Hf3Ge2 (P4/mbm), Ru on the Hf site (Ru(Hf)) (6-fold site), on 1 of 18 sublattice sites by DFT (r2SCAN) => lattice constant a 7.111 Å, lattice constant c 3.653 Å, mean distance from the doped site to its 6 nearest neighbours 2.691 Å, change in volume per atom -1.501 %
OsCs2O2F4 (C2/m) by DFT-PBEsol => shear modulus (Hill average) 10.27 GPa, Young's modulus (Hill average) 26.66 GPa, Poisson's ratio (Hill average) 0.298, longitudinal speed of sound in a polycrystal 2.525 km/s, transverse speed of sound in a polycrystal 1.354 km/s
TiTlCs2Cl6 (R-3) by hybrid DFT (HSE06) => calculated gap between filled and empty levels 2.716 eV, largest spin moment on one atom 0.880 μB
Pd2YSi2, (100)-cut slab, thickness ~8 Å, Pt replacing the outermost Pd atoms by HSEsol => density of states within about 0.2 eV of the Fermi level 0.358 states/eV per atom
NbTa3Ti4C8 (C2/m) by hybrid DFT (HSE06) => density of states within about 0.4 eV of the Fermi level 0.243 states/eV per atom, shear modulus (Hill average) 232.8 GPa, Young's modulus (Hill average) 558.5 GPa, Poisson's ratio (Hill average) 0.199
VMoMnFeAl (R3m), In substituting for Al, 1 in 7 by rMS-RPBEl (remark: doubtful: it includes the strain energy of another functional's geometry) => substitution energy 1.93 eV
In4AuAg3O8 (R-3m) by DFT (LDA) (remark: doubtful: it includes the strain energy of another functional's geometry) => energy of mixing from AgInO2 and AuInO2 in the R-3m structure -6.743 meV/atom
Bi2CaO6 (P-31m) by SCAN => energy of formation -1.45 eV per atom
Ni2Pt2Ir3RuSi8 (Cm) by DFT-PBEsol => density of states within about 0.4 eV of the Fermi level 0.321 states/eV per atom, energy of mixing from Ir2PtNiSi4 and Ru2PtNiSi4 in the Amm2 structure -6.334 meV/atom
Pt2Nb2Ca (Fmmm) by DFT-PBEsol => elastic Debye temperature 133.0 K
TaTe4 (C2/c), As substituting for Ta, 1 in 6 by DFT-PBEsol => substitution energy 2.19 eV
CoPt3Al4 (Im-3m) by DFT (r2SCAN) => density 11.28 g/cm³, mean distance to the nearest neighbour 2.620 Å, lattice constant a 6.050 Å, mean distance from Co to its 8 nearest neighbours 2.620 Å, mean distance from Pt to its 8 nearest neighbours 2.620 Å
TiTa2Si2C5 (P3m1), Ge on the C site (Ge(C)) (next to 4 Si), on 1 of 15 sublattice sites by rev-vdW-DF2 => density of states within about 0.4 eV of the Fermi level 0.307 states/eV per atom
HgCu2O4 (I4_1/amd), neutral missing Hg atom (v(Hg)), pure-element reservoirs, 28-atom supercell by DFT-PBEsol => defect formation energy 2.92 eV
FeZn2 (Cmcm), (001) surface, 8.4 Å film by r2SCAN+rVV10 (remark: doubtful: it includes the strain energy of another functional's geometry) => surface energy 1.64 J/m²
MnCoCaGe2 (I-4m2) by DFT (r2SCAN) (remark: doubtful: it includes the strain energy of another functional's geometry) => energy of formation -0.42 eV per atom
ordered Ta0.5Nb0.5Ge2(1 0 0) slab (C2/m), 8.5 Å thick film by DFT-PBEsol => work function 4.22 eV
TlU2Se6(1 0 0) slab (Immm), 3.9 Å thick film by DFT (r2SCAN) => work function 4.58 eV
Nb6Al2MgC3 (Cm) by HSE03 => calculated band gap 0.00 eV
PbCdSn2S4 (Imma) by DFT-PBEsol => calculated band gap 0.00 eV
ordered In1.5Ga1.5Se4 (R-3m), neutral Ga-on-Se antisite (Ga(Se)) (next to 1 Ga and 3 In), pure-element reservoirs, 28-atom supercell by MS-B86bl (remark: doubtful: it includes the strain energy of another functional's geometry) => defect formation energy 1.41 eV
SnCuAg2Se4 (I-42m) by SevenNet-l3i5 (machine-learned potential) => bulk modulus 49 GPa
Zn6CdMgS8 (P-42m), neutral missing Zn atom (v(Zn)) (site 3 of 3), pure-element reservoirs, 32-atom supercell by SCAN+rVV10 (remark: doubtful: it includes the strain energy of another functional's geometry) => defect formation energy 4.57 eV
MgHfZn2 (Fm-3m) by DFT-PBEsol => elastic constant C44 70.71 GPa, Poisson's ratio (Hill average) 0.262, longitudinal speed of sound in a polycrystal 4.458 km/s, transverse speed of sound in a polycrystal 2.531 km/s, elastic Debye temperature 326.8 K